formula, space group, theory, VB1–VB2 splitting [eV]
SrLaAgTe3, C2/m, r2SCAN+rVV10, 0.13
CsNaReH9, Pnma, r2SCAN meta-GGA, 0.00
CaMgRuH6, F-43m, r2SCAN meta-GGA, 0.00
C22H18N4O6, P-1, r2SCAN+rVV10, 0.07
YCuOS, P4/nmm, r2SCAN meta-GGA, 0.00
Tl5GaCl8, F-43m, r2SCAN+rVV10, 0.16
ScF3, P6/mmm, r2SCAN meta-GGA, 0.00
Cs3HoY2S6, C2/m, r2SCAN+rVV10, 0.00
Rb2NaMg2H7, I4/mmm, r2SCAN meta-GGA, 0.16
Cs4K2BiAs, P-6m2, r2SCAN+rVV10, 0.05
PbSiH2F8, C2/m, r2SCAN+rVV10, 0.48
PdSeO3, Pnma, r2SCAN meta-GGA, 0.00
Sr4AlNbO8, P21/c, r2SCAN meta-GGA, 0.00
KCa2Br5, Immm, r2SCAN+rVV10, 0.09
KTlCuCl3, Cmcm, r2SCAN+rVV10, 0.07
CaIn2SnO6, R3, r2SCAN meta-GGA, 0.01
C12H7BrCl2O3S, P-1, r2SCAN+rVV10, 0.08
Ag2SeCl, P21/c, r2SCAN meta-GGA, 0.64
C16H10BrF3N2O, P-1, r2SCAN+rVV10, 0.00
Ba2TaN3, C2/c, r2SCAN meta-GGA, 0.00
Zr3I2Br4, P3m1, r2SCAN+rVV10, 0.36
ordered Rb0.5K0.5PbSb, P3m1, r2SCAN+rVV10, 0.52
La2ZnNiO6, R-3, r2SCAN+U, 0.01
Fe2P-type BaCl2, -, r2SCAN+rVV10, 0.00
C17H16O4S2, C2/c, r2SCAN+rVV10, 0.00
BaAg2SiTeS3, Cm, r2SCAN+rVV10, 1.19
K2MgI2Br2, C2/m, r2SCAN+rVV10, 0.08
Fr3P2Cl9, P-3m1, r2SCAN+rVV10, 1.35
C8H5FeNO2S, P-1, r2SCAN+rVV10, 0.00
ordered In0.25Al0.75BO3, R32, r2SCAN meta-GGA, 0.00
Sr2ZnBiSb, Cmc21, r2SCAN+rVV10, 0.01
Mg2SiO4, Fddd, r2SCAN meta-GGA, 0.16